Simulation summary

With DFT-LDA, we obtain for cubic Ac2ZnPb (No. 225) a lowest Γ-point phonon frequency excluding acoustic modes (imaginary reported as negative) of 79.38 cm^-1.
Calculations on Ru3Ni (P-6m2) (+1% biaxial strain in the (0001) plane) with PET-OMat-S (machine-learned potential) yield a lowest Γ-point phonon frequency excluding acoustic modes (imaginary reported as negative) of 130.2 cm^-1.
Calculations on tetragonal ordered Ga0.2Al0.8P (No. 119) (biaxially strained by +0.5% in the (001) plane) with DFT (PBE) yield a lowest Γ-point phonon frequency excluding acoustic modes (imaginary reported as negative) of 89.85 cm^-1, a ⟨ε_∞⟩ of 8.627 and a n_avg (long-wavelength limit, mean over directions) of 2.937.
With DFT-LDA, we obtain for YAl3O6 (R3) a lowest Γ-point phonon frequency excluding acoustic modes (imaginary reported as negative) of 166.2 cm^-1 and a ⟨ε_∞⟩ of 3.725.
Calculations on CuAu-I ordered In0.5Ga0.5As (No. 115) (uniaxially strained by +3% along [110]) with PET-MAD-S 1.6 (machine-learned potential) yield a lowest Γ-point phonon frequency excluding acoustic modes (imaginary reported as negative) of 67.64 cm^-1.
With PBE+D3(BJ), we obtain for tetragonal HgCuBr2 (No. 115) a lowest Γ-point phonon frequency excluding acoustic modes (imaginary reported as negative) of -74.19 cm^-1.
Calculations on a 2D form of MoSe2 (molybdenum diselenide) (biaxial in-plane strain ε = -2%) with MACE-MPA-0+D3(BJ) (machine-learned potential) yield a lowest Γ-point phonon frequency excluding acoustic modes (imaginary reported as negative) of 158.8 cm^-1.
In experiments on CdCl2 (R-3m), the refractive index is 1.714 (at 589 nm, least principal value). With PBE+D3(BJ), we obtain for tetragonal CdCl2 (cadmium(II) chloride) (No. 115) a lowest Γ-point phonon frequency excluding acoustic modes (imaginary reported as negative) of 48.19 cm^-1, a ⟨ε_∞⟩ of 3.195 and a n_avg (long-wavelength limit, mean over directions) of 1.788.
With DFT (PBEsol), we obtain for a 2D form of ordered InSe0.5S0.5 a lowest Γ-point phonon frequency excluding acoustic modes (imaginary reported as negative) of 41.41 cm^-1.
Calculations on tetragonal FePt2 (No. 139) (constrained to the FeNi2 lattice) with DFT (PBE) yield a lowest Γ-point phonon frequency excluding acoustic modes (imaginary reported as negative) of 152.4 cm^-1.
Calculations on MoSi2-type Hf2Cu with DFT (PBEsol) yield a lowest Γ-point phonon frequency excluding acoustic modes (imaginary reported as negative) of 126.0 cm^-1.
With DFT (PBE), we obtain for half-Heusler yttrium palladium bismuthide a lowest Γ-point phonon frequency excluding acoustic modes (imaginary reported as negative) of 122.1 cm^-1.